Simulation summary

Q: What does SCAN+rVV10 give for Sc at the Ta position in tantalum disilicide (TaSi₂) (P3₂12, trigonal) (1 out of 9)?
A: The density of states N(E) averaged over approximately EF ± 0.4 eV is 0.261 states/eV per atom.

Q: What does LDA give for RuIr6Ga (P4/mmm)?
A: The density of states N(E) averaged over approximately EF ± 0.4 eV is 0.718 states/eV per atom.

Task: estimate the GGA-PBEsol result for Ta substituting for Cr in FrCrN2 (Fd-3m) (1 in 8).
Answer: density of states N(E) averaged over approximately EF ± 0.4 eV 0.417 states/eV per atom

Task: estimate the rev-vdW-DF2 result for Hf at the Zr position (14-fold site) in Zr₃AlN (Cmcm, orthorhombic) (dopant: Hf, 5.56%).
Answer: density of states N(E) averaged over approximately EF ± 0.4 eV 0.618 states/eV per atom

Task: estimate the HSE06+D3(BJ) result for ordered ZrS₁.₂₅Se₀.₂₅Te₀.₅ (Pm, monoclinic) (remark: doubtful: the average over energy may be far from the value at the Fermi level itself, and can even change the other way).
Answer: density of states N(E) averaged over approximately EF ± 0.4 eV 0.071 states/eV per atom

Task: estimate the HSE result for As at the Si position in Ba₂Pt₅Si (I4mm, tetragonal) (1 out of 4).
Answer: density of states N(E) averaged over approximately EF ± 0.4 eV 0.237 states/eV per atom

Q: What does GGA-PBEsol give for Zr at the Sc position in ScNi₄As₂ (P4₂/mnm, tetragonal) (1 out of 4)?
A: The density of states N(E) averaged over approximately EF ± 0.4 eV is 0.719 states/eV per atom.

Q: What does revTPSS give for Mg₁₂PtIn₃ (P4/mmm, tetragonal)?
A: The density of states N(E) averaged over approximately EF ± 0.4 eV is 0.419 states/eV per atom.